Simulation summary

| crystal | symmetry | system | method | remark | result |
|---|---|---|---|---|---|
| diamond-cubic Ge | Fd-3m | In on Ge's site next to a vacancy of Ge, net spin 0 μB at charge -1 and 1 μB at charge -2 | HISS | it has rearranged away from the named sites; the spin is unsure | mass-weighted displacement ΔQ between the charge states (-1/-2) 0.78 amu^½ Å; largest displacement of an atom between the charge states (-1/-2) 0.03 Å |
| wurtzite zinc(II) oxide | - | complex of an oxygen vacancy and magnesium replacing zinc, net spin 1 μB at charge +1 and 0 μB at charge 0 | DFT-r2SCAN | one charge is never the lowest (negative U); the pair isn't bound at some charges | mass-weighted displacement ΔQ between the charge states (+1/0) 5.22 amu^½ Å; largest displacement of an atom between the charge states (+1/0) 0.34 Å |
| wurtzite aluminum nitride | P63mc | complex of an aluminum vacancy and magnesium replacing aluminum, net spin 2 μB at charge 0 and 3 μB at charge -1 | DD-r²SCAN | the spin is unsure; may be a broken-symmetry spin state | mass-weighted displacement ΔQ between the charge states (0/-1) 1.20 amu^½ Å; largest displacement of an atom between the charge states (0/-1) 0.15 Å |
| 3C-silicon carbide | - | vanadium replacing silicon, net spin 0 μB at charge +1 and 1 μB at charge 0 | DFT-HSE06 | - | mass-weighted displacement ΔQ between the charge states (+1/0) 0.59 amu^½ Å; largest displacement of an atom between the charge states (+1/0) 0.05 Å |
| cubic diamond (carbon) | - | complex of a hydrogen interstitial and the carbon self-interstitial, net spin 0 μB at charge +1 and 1 μB at charge 0 | DFT-r2SCAN | - | mass-weighted displacement ΔQ between the charge states (+1/0) 0.33 amu^½ Å; largest displacement of an atom between the charge states (+1/0) 0.03 Å |
| antiferrodistortive STO | - | titanium vacancy, net spin 1 μB at charge -3 and 0 μB at charge -4 | DFT-HSE06 | one charge is never the lowest (negative U); depends on the cell's size; may include a distortion of the host itself | mass-weighted displacement ΔQ between the charge states (-3/-4) 3.47 amu^½ Å; largest displacement of an atom between the charge states (-3/-4) 0.31 Å |
| O interstitial near the SiO2/4H-SiC(1-100) interface | - | 4.7 Å into the amorphous SiO2 from interface 2, bonded to 1 O + 1 Si at charge 0, bonded to 2 Si at charge -2 | DFT-HSE06 | one site in one model; this method missed its lab check; includes rebonding | mass-weighted displacement ΔQ between the charge states (0/-1) 14.5 amu^½ Å |
| theta-aluminum oxide | - | aluminum vacancy, on the Al site with 4 O neighbours at a mean 1.77 Å, net spin 3 μB at charge +2 and 2 μB at charge +1 | DD-r²SCAN | the same atoms are lower as another defect; the spin is unsure | mass-weighted displacement ΔQ between the charge states (+2/+1) 1.93 amu^½ Å; largest displacement of an atom between the charge states (+2/+1) 0.18 Å |
| HZO (HfZrO4) | Pc | complex of an oxygen vacancy and yttrium replacing zirconium, on the O site with 1 Hf + 2 Zr neighbours at a mean 2.11 Å, net spin 0 μB at charge +1 and 1 μB at charge 0 | DD-r²SCAN | - | mass-weighted displacement ΔQ between the charge states (+1/0) 3.07 amu^½ Å; largest displacement of an atom between the charge states (+1/0) 0.24 Å |
| diamond cubic Si | Fd-3m | B on Si's site next to interstitial Fe, net spin 4 μB at charge +1 and 3 μB at charge 0 | DFT-HSE06 | - | mass-weighted displacement ΔQ between the charge states (+1/0) 1.15 amu^½ Å; largest displacement of an atom between the charge states (+1/0) 0.09 Å |
| zinc blende ZnTe | - | tin replacing zinc, net spin 1 μB at charge +1 and 0 μB at charge 0 | DD-r²SCAN | - | mass-weighted displacement ΔQ between the charge states (+1/0) 3.48 amu^½ Å; largest displacement of an atom between the charge states (+1/0) 0.14 Å |
| interstitial oxygen near the interface between Si2N2O and Si(001) | - | 0.3 Å into the Si from interface 2, bonded to 2 Si at charge 0, bonded to 2 Si at charge -2 | DFT-HSE06 | one site in one model; one charge is only metastable; the defect moves or rebonds away from this site; this method missed its lab check; includes rebonding | mass-weighted displacement ΔQ between the charge states (0/-2) 21.8 amu^½ Å |
| zinc blende indium(III) phosphide | - | antisite indium on the phosphorus sublattice, net spin 2 μB at charge +2 and 3 μB at charge +1 | DFT-HSE06 | the spin is unsure | mass-weighted displacement ΔQ between the charge states (+2/+1) 4.54 amu^½ Å; largest displacement of an atom between the charge states (+2/+1) 0.27 Å |
| oxygen vacancy close to the Si(001)–SiO2 interface in structural model 3 | - | 4.2 Å into the amorphous SiO2 from interface 1, at a site bonded to 2 Si | DFT-HSE06 | one site in one model; one charge is only metastable; this method missed its lab check; includes rebonding | mass-weighted displacement ΔQ between the charge states (+1/0) 10.8 amu^½ Å |
| hexagonal La2O3 | P-3m1 | vanadium (V, which isn't a vacancy) on La's site, net spin 1 μB at charge +1 and 2 μB at charge 0 | DFT-HSE06 | - | mass-weighted displacement ΔQ between the charge states (+1/0) 2.56 amu^½ Å; largest displacement of an atom between the charge states (+1/0) 0.15 Å |
| V_In defect in the vicinity of the interface between Al2O3 and the As-terminated (001) surface of In0.5Ga0.5As | - | 5.4 Å into the In0.5Ga0.5As from interface 2, the lower As-terminated (001) face of In0.5Ga0.5As against Al2O3, at a site bonded to 4 As | DFT-HSE06 | one site in one model; the defect moves or rebonds away from this site; this method missed its lab check; includes rebonding | mass-weighted displacement ΔQ between the charge states (+3/+1) 35.1 amu^½ Å |